DFT results

Crystal	System	Functional	Remark	Mean stress-free linear lattice strain [%]	Lattice strain Δc/c₀ at zero stress [%]	Basal-plane strain upon cell relaxation [%]	Δa/a per unit doping concentration [Å3]	Calculated band gap change due to dopant-induced lattice strain alone [eV]
GaN (space group P63mc) doped with 2.7×10²¹ cm⁻³ Y (6.25% of the Ga sublattice)	periodic array of neutral dopants, at the undoped r2SCAN lattice	r²SCAN	not checked against measurements	1.083	1.067	1.091	3.94	-0.217